Computed values

Crystal; System; Method; Remark; Result
amorphous GaZnO_x (Ga/Zn = 2/1); "Ga atom (bonded to 4 O; 2.86 Å from the defect) at interstitial H (charge -1; as a hydroxyl; nearest metals Ga at 2.4 Å, Zn at 2.5 Å, Ga at 2.7 Å, Zn at 2.8 Å and Ga at 2.9 Å)"; r2SCAN meta-GGA; "such values missed their lab check; a learned potential made the glass; metals trap two of the electrons; includes a lasting rearrangement of the glass"; "quadrupole coupling C_Q of ⁷¹Ga 13.2 MHz; field-gradient asymmetry η 0.72"
amorphous In-Ga oxide (In:Ga = 1:5); "Ga atom (with a share of the trapped electrons; neighbours O at 1.84, 1.90 and 1.94 Å; nearest metal Ga at 2.42 Å; 1.64 Å from the defect) at an O vacancy (charge 0; the missing O was bonded to 3 Ga; nearest metals Ga at 1.5 Å, Ga at 1.6 Å, Ga at 2.3 Å, In at 3.5 Å and Ga at 3.7 Å)"; LAK on r2SCAN geometries; "such values missed their lab check; a learned potential made the glass"; "quadrupole coupling C_Q of ⁷¹Ga -21.2 MHz; field-gradient asymmetry η 0.71"
amorphous Ga-Zn oxide (Ga:Zn = 5:1); "Ga atom (bonded to 5 O; 3.85 Å from the defect) at interstitial H (charge +1; as a hydroxyl; nearest metals Ga at 2.3 Å, Ga at 2.4 Å, Ga at 2.7 Å, Ga at 2.9 Å and Ga at 3.1 Å)"; LAK on r2SCAN geometries; "such values missed their lab check; a learned potential made the glass"; quadrupole coupling C_Q of ⁷¹Ga 20.6 MHz